r2SCAN run on underdense amorphous InGaZnO4 of density 5.24 g/cm³, In atom (bonded to 5 O; 3.23 Å from the defect) at an O vacancy (charge +2; the missing O was bonded to 1 In, 1 Ga and 1 Zn; nearest metals Ga at 2.1 Å, In at 2.4 Å, Zn at 2.4 Å, Zn at 2.8 Å and In at 3.2 Å) (remark: such values missed their lab check, which had only other elements; a learned potential made the glass) finished: ¹¹⁵In quadrupole coupling C_Q (eQV_zz/h) = -201 MHz, η (EFG) = 0.19